Computed values

ωB97M-V//ωB97X-D3(BJ) run on gaseous RuHCl2⁺, triplet, cation of: dichlorohydridoruthenium (remark: the singlet is spin-contaminated, so the true gap is probably about twice this) finished: singlet energy relative to the triplet (without ZPE) = 0.28 eV
HSE06 (partly with r2SCAN force constants) + T-matrix and Boltzmann transport run on wurtzite AlN (space group P63mc), interstitial Fe, charge +2, no free-carrier scattering, 1e20 defects/cm³, averaged over directions (remark: the same calculation in r2SCAN missed its lab check on dopants that give free carriers; the defect's scattering is probably a little low) finished: reduction in lattice thermal conductivity at 300 K = 50 %, defect contribution to the thermal resistivity at 300 K = 3.0 m K/kW
HSE06 on r2SCAN geometries run on Cu interstitial in a-SiO₂, charge state +2, E_F at midgap, averaged over the lowest-energy site of each cell (remark: not checked against measurements; a learned potential made the glass) finished: insertion energy relative to an isolated Cu atom = 1.01 eV
PBEsol ΔSCF on r2SCAN+rVV10 geometries run on amorphous HfO₂ surface with OH at an areal density of 6.7 nm⁻², C atom (bonded to H, C and N; one of 2 alike) of intact adsorbed 1,3-dimethylimidazol-2-ylidene, adsorbed at a surface density of 0.84 × 10¹⁴ per cm² (remark: not checked against measurements; one small patch, and a learned potential made the glass) finished: core-level C 1s binding-energy shift (relative to C bonded to H, C and N in gaseous IMe) = -0.22 eV